Simulation summary

Within LDA, 2H-tungsten diselenide (P6_3/mmc) (remark: the highest polar mode's) is found to have a TO phonon at Γ of 308 cm⁻¹.
HfAu (P4/nmm) was studied in SCAN, where its formation energy equals -0.7 eV per atom.
Na2Ga2GeS6 (Fdd2) was studied in r2SCAN+D3, where its formation energy equals -1.0 eV per atom.
Within OFR2, fluorite-type lead(II) fluoride is found to have an isotropic shear modulus of 23.3 GPa, an isotropic Young's modulus of 63.5 GPa, an isotropic Poisson's ratio of 0.365, an elastic constant C11 of 114 GPa, an elastic constant C12 of 61.1 GPa and an elastic constant C13 of 61.1 GPa. As measured, PbF2 (Fm-3m) has a shear modulus of 22.43 GPa (fluorite, single crystal, 298 K, Hill average of single-crystal constants, resonance), a Young's modulus of 60.6 GPa (β), a Poisson's ratio of 0.334 (fluorite, single crystal, 298 K, Hill average of single-crystal constants, resonance), a C11 of 88.8 GPa (fluorite, single crystal) and a C12 of 47.2 GPa (cubic, single crystal, 300 K).
Within revPBE, half-Heusler MnNiSb (F-43m) is found to have a net magnetic moment of 1.3 μB per atom. As measured, it has a saturation moment per atom of 1.33 μB (C1_b half-Heusler).
NiSO4·H2O (C2/c) was studied in HSE06+D3 (remark: D3 may have made this false; in its own antiferromagnetic order), where its net magnetic moment equals 0.0 μB per atom.
Y3Ga5O12 (Ia-3d) was studied in vdW-DF-cx, where its formation energy equals -2.7 eV per atom.
Within r2SCANh, antifluorite Rb2S (Fm-3m) is found to have a formation energy of -1.2 eV per atom. Experimentally, it has a formation enthalpy of -83.2 kcal/mol, or -1.2 eV/atom (298 K).